First-principles data

PET-OMat-S (machine-learned potential) predicts that the Nb_W× defect in WNbSe2Te2 (P3m1) (24-atom supercell, referenced to the pure elements) (remark: doubtful: it includes the strain energy of another functional's geometry) has a formation enthalpy of -1.23 eV.